PET-OMAD-S (machine-learned potential) predicts that Li3SbS4 (Pmn21, orthorhombic) has a volume per atom of 21.5 A^3/atom.
r2SCAN meta-GGA predicts that a Ta atom occupying a W lattice site (Ta(W)) in a sheet of WSe2 (1 of 12 replaced) has a theoretical widest band gap in the vicinity of the Fermi level of 1.554 eV and a theoretical electronic gap between occupied and empty levels of 0.000 eV.
r2SCAN meta-GGA predicts that a Mo atom occupying a Sc lattice site (Mo(Sc)) (site 1 of 2) in Sc2S3 (Fddd, orthorhombic) (1 of 16 replaced) has a total magnetic moment per cell of 3 μ_B and a highest spin moment of any atom of 2.072 μ_B.
r2SCAN meta-GGA predicts that a Na atom occupying a Hf lattice site (Na(Hf)) in hafnon (HfSiO4) (x_Na = 25%) has a total magnetic moment per cell of 2.999 μ_B and a highest spin moment of any atom of 0.440 μ_B.
PET-OMAD-S (machine-learned potential) gives Hf4Cu3AgGe8 (I-42m, tetragonal) a shear modulus (VRH average) of 64.24 GPa, an aggregate Young's modulus Y (VRH) of 163.8 GPa, a maximum zone-centre phonon frequency ω_max of the modelled cell of 245.0 cm⁻¹, an E_mix (ref. HfCuGe2 and HfAgGe2, both P4/nmm) of 13.71 meV/atom, a Poisson's ratio (Voigt–Reuss–Hill average) of 0.275 and a longitudinal sound speed in the polycrystalline material of 4.505 km/s.
HSE06 hybrid DFT gives a ZrNi2Si2(100) slab (I4/mmm, tetragonal) (film 9.3 angstroms in thickness) a theoretical bandgap of 0.00 eV.
PET-OMat-S (machine-learned potential) gives an ordered MgS0.8Se0.2(100) slab (I4/mmm, tetragonal) (film 7.4 angstroms in thickness) an E_surf of 0.76 J/m2.
r²SCAN+SOC predicts that a Sc2GeTe4(001) slab (P-1, triclinic) (film 12.8 angstroms in thickness) (remark: doubtful: it includes the strain energy of another functional's geometry) has an E_surf of 0.84 J/m2.
DFT (PBEsol) predicts that a neutral S vacancy in V4AuC2S (P-6m2) (32-atom cell, from the pure elements) has an E_form of 2.12 eV.
DD-r²SCANH gives a Na atom occupying a Sr lattice site (Na(Sr)) (10-fold site) in Sr3TiO5 (I4/mcm, tetragonal) (1 of 12 replaced) a theoretical widest band gap in the vicinity of the Fermi level of 4.728 eV, a theoretical electronic gap between occupied and empty levels of 0.000 eV, a total magnetic moment per cell of 1 μ_B and a highest spin moment of any atom of 0.243 μ_B.
SevenNet-0 (machine-learned potential) predicts that LaRh2CoGa4 (R-3m, rhombohedral) has a wavenumber of the lowest-lying optical phonon at the Brillouin zone centre (negative if imaginary) of 64.22 cm⁻¹.
r2SCAN meta-GGA predicts that a Hg atom occupying a Ga lattice site (Hg(Ga)) (site 1 of 5) in Ga5AlP3As3 (P3m1, trigonal) (1 of 15 replaced) has an a of 3.939 Å, a unit-cell edge length c of 19.43 Å, an avg. dopant–NN distance (4 neighbors) of 2.571 Å and a volumetric strain based on volume per atom of 1.074 %.